Simulation summary

low-density a-InGaZnO4 model with ρ = 5.53 g·cm⁻³, O atom (bonded to 1 In, 1 Ga and 1 Zn; 3.75 Å from the defect) at interstitial H (charge +1; as a hydroxyl; nearest metals Ga at 2.3 Å, Zn at 2.6 Å, Zn at 2.9 Å, Zn at 3.6 Å and Zn at 3.6 Å)
functional: HSE06 on r2SCAN geometries
remark: such values missed their lab check; a learned potential made the glass; includes a lasting rearrangement of the glass
C_Q(¹⁷O): 5.00 MHz